Calculated properties

r2SCAN+rVV10 run on clean a-HfO2, etch step NF3(g) → 2 F (each on 1 Hf) + NF (on 1 O) (NF3 breaking its N-F bond), 1.19 nm² cell (remark: one patch of a glass that a learned potential made) finished: F-N separation at the saddle point (bond broken in the reaction) = 1.67 Å, lower-bound estimate of the imaginary harmonic frequency at the transition state = 96 cm-1
r2SCAN+rVV10 run on bare tungsten (110) facet, etch step NF3(g) → F (on 1 W) + NF2 (on 1 W) (NF3 breaking its N-F bond), 1.13 nm² cell finished: F-N separation at the saddle point (bond broken in the reaction) = 1.48 Å, lower-bound estimate of the imaginary harmonic frequency at the transition state = 249 cm-1